Calculated properties

1. amorphous In-Ga-Zn oxide (In:Ga:Zn = 3:1:2), In atom (bonded to 6 O; 3.84 Å from the defect) at an O vacancy (charge 0; the missing O was bonded to 1 In and 2 Zn; nearest metals Zn at 1.7 Å, Zn at 1.8 Å, In at 1.8 Å, In at 3.2 Å and Ga at 3.5 Å): r2SCAN meta-GGA (remark: not checked against measurements; a learned potential made the glass; with the core hole its sign may differ) initial-state ΔBE(In 1s) vs. the In mean in the defect-free film -0.21 eV, In 1s binding energy shift without final-state effects, relative to the same atom in the absence of the defect 0.02 eV
2. amorphous In-Ga-Zn oxide (In:Ga:Zn = 2:1:1), In atom (bonded to 7 O; 3.49 Å from the defect) at an O vacancy with one H 2.2 Å away (charge -1; as H on metal; the missing O was bonded to 1 In and 2 Ga; the metals nearest to the vacant site are Ga at 1.0 Å, Ga at 1.8 Å, In at 2.7 Å, In at 3.0 Å and Zn at 3.4 Å): r2SCAN meta-GGA (remark: not checked against measurements; a learned potential made the glass; metals trap two of the electrons, and in HSE06 such forms are almost never as stable as charge +1; without the cell's charged background, about 0.2 eV higher per unit of positive charge; with the core hole its sign may differ) initial-state ΔBE(In 1s) vs. the In mean in the defect-free film 0.12 eV, In 1s binding energy shift without final-state effects, relative to the same atom in the absence of the defect -0.02 eV
3. amorphous oxide with a metal composition of In:Ga:Zn = 10:1:1, In atom (bonded to 6 O; 2.35 Å from the defect) at an O vacancy (charge +2; the missing O was bonded to 3 In and 1 Ga; nearest metals Ga at 2.0 Å, In at 2.3 Å, In at 2.4 Å, In at 2.9 Å and In at 3.5 Å): r2SCAN meta-GGA (remark: not checked against measurements; a learned potential made the glass; includes a lasting rearrangement of the glass; without the cell's charged background, about 0.2 eV higher per unit of positive charge; with the core hole its sign may differ) initial-state ΔBE(In 1s) vs. the In mean in the defect-free film -0.35 eV, In 1s binding energy shift without final-state effects, relative to the same atom in the absence of the defect -0.26 eV
4. amorphous In-Zn oxide (In:Zn = 5:1), In atom (bonded to 5 O; 2.63 Å from the defect) at interstitial H (charge +1; as a hydroxyl; nearest metals Zn at 2.3 Å, In at 2.4 Å, In at 2.4 Å, In at 2.6 Å and In at 3.7 Å): r2SCAN meta-GGA (remark: not checked against measurements; a learned potential made the glass; without the cell's charged background, about 0.2 eV higher per unit of positive charge; with the core hole its sign may differ) initial-state ΔBE(In 1s) vs. the In mean in the defect-free film 0.23 eV, In 1s binding energy shift without final-state effects, relative to the same atom in the absence of the defect 0.26 eV
5. amorphous oxide with a metal composition of In:Ga:Zn = 2:1:3, In atom (bonded to 5 O; 3.85 Å from the defect) at an O vacancy holding one H (charge -1; as H on metal; the missing O was bonded to 1 In and 3 Zn; nearest metals In at 1.6 Å, Zn at 2.0 Å, Zn at 2.0 Å, Zn at 2.2 Å and Zn at 3.1 Å): r2SCAN meta-GGA (remark: not checked against measurements; a learned potential made the glass; it may ionize in a larger cell; metals trap two of the electrons, and in HSE06 such forms are almost never as stable as charge +1; without the cell's charged background, about 0.2 eV higher per unit of positive charge; with the core hole its sign may differ) initial-state ΔBE(In 1s) vs. the In mean in the defect-free film 0.19 eV, In 1s binding energy shift without final-state effects, relative to the same atom in the absence of the defect -0.03 eV
6. indium zinc oxide (amorphous, 2 In per 1 Zn), In atom (bonded to 6 O; 2.87 Å from the defect) at interstitial H (charge -1; as a hydroxyl; nearest metals Zn at 2.3 Å, In at 2.5 Å, In at 2.7 Å, In at 2.8 Å and In at 2.9 Å): r2SCAN meta-GGA (remark: not checked against measurements; a learned potential made the glass; it may ionize in a larger cell; metals trap two of the electrons, and in HSE06 such forms are almost never as stable as charge +1; without the cell's charged background, about 0.2 eV higher per unit of positive charge; with the core hole its sign may differ) initial-state ΔBE(In 1s) vs. the In mean in the defect-free film -0.40 eV, In 1s binding energy shift without final-state effects, relative to the same atom in the absence of the defect -0.38 eV
7. indium gallium oxide (amorphous, 1 In per 1 Ga), In atom (bonded to 6 O; to 5 O without the defect; 2.46 Å from the defect) at interstitial H (charge +1; as a hydroxyl; nearest metals In at 2.5 Å, In at 2.6 Å, In at 2.7 Å, Ga at 2.8 Å and Ga at 2.8 Å): r2SCAN meta-GGA (remark: not checked against measurements; a learned potential made the glass; includes a lasting rearrangement of the glass; without the cell's charged background, about 0.2 eV higher per unit of positive charge; with the core hole its sign may differ) initial-state ΔBE(In 1s) vs. the In mean in the defect-free film 0.51 eV, In 1s binding energy shift without final-state effects, relative to the same atom in the absence of the defect 0.24 eV
8. amorphous oxide with a metal composition of In:Ga:Zn = 3:1:1, In atom (bonded to 5 O; to 6 O without the defect; 2.63 Å from the defect) at an O vacancy holding one H (charge -1; as H on metal; the missing O was bonded to 4 In; nearest metals In at 2.1 Å, In at 2.1 Å, In at 2.5 Å, In at 2.6 Å and In at 2.8 Å): r2SCAN meta-GGA (remark: not checked against measurements; a learned potential made the glass; it may ionize in a larger cell; metals trap two of the electrons, and in HSE06 such forms are almost never as stable as charge +1; without the cell's charged background, about 0.2 eV higher per unit of positive charge; with the core hole its sign may differ) initial-state ΔBE(In 1s) vs. the In mean in the defect-free film 0.15 eV, In 1s binding energy shift without final-state effects, relative to the same atom in the absence of the defect 0.00 eV